First-principles data

compound & symmetry & case & theory & remark & result \\
\hline
monoclinic ordered Cu$_{2}$Si$_{0.5}$Ge$_{0.5}$Se$_{3}$ & #8 & - & mBEEF & doubtful: it includes the strain energy of another functional's geometry & formation energy -0.26 eV per atom \\
monoclinic ordered Sr$_{0.5}$Ca$_{0.5}$YAu$_{2}$Zn$_{2}$ & #12 & -2.4% biaxial strain in the (001) plane & r2SCAN meta-GGA & - & lattice constant a 16.57 Å; lattice constant b 4.412 Å; lattice constant c 7.925 Å; density 8.639 g/cm³; mean distance to the nearest neighbour 2.767 Å; shortest distance from Zn to its first shell of neighbours 2.585 Å \\
tetragonal Ti$_{2}$NiH$_{2}$ & #139 & - & rev-vdW-DF2 & - & density of states within about 0.2 eV of the Fermi level 0.927 states/eV per atom \\
monoclinic NbTiMo$_{2}$Si$_{4}$ & #6 & - & r2SCAN+rVV10 & doubtful: it includes the strain energy of another functional's geometry & formation energy -0.48 eV per atom \\
NiAuTe & F-43m & - & PET-OMat-S (machine-learned potential) & - & longitudinal speed of sound in a polycrystal 3.140 km/s; transverse speed of sound in a polycrystal 0.838 km/s; elastic Debye temperature 105.8 K \\
triclinic CaAg$_{2}$SiSe$_{3}$S & #1 & - & MACE-MPA-0 (machine-learned potential) & - & bulk modulus 18 GPa \\
orthorhombic MgBe$_{3}$Se$_{3}$Te & #25 & - & r2SCAN meta-GGA & without LO-TO splitting & highest zone-center phonon frequency 554 cm⁻¹ \\
monoclinic Na$_{2}$HgSiSSe$_{3}$ & #8 & - & DFT (PBEsol) & - & mean electron effective mass 0.17 electron masses \\
monoclinic KBiO$_{2}$ & #15 & - & MS-B86bl & - & computed smallest direct gap 1.810 eV \\
trigonal LuMn$_{2}$Sb$_{2}$ & #164 & - & vdW-DF2 & - & formation energy -0.12 eV per atom \\
orthorhombic TiIrAl$_{4}$ & #65 & - & HISS+SOC & - & density of states within about 0.2 eV of the Fermi level 0.206 states/eV per atom \\
HfZrN2 & R-3m & - & rSCAN & - & density of states within about 0.2 eV of the Fermi level 0.306 states/eV per atom; mean Fermi velocity 8.405 10⁵ m/s; energy relative to the P63/mmc structure 48.30 meV/atom \\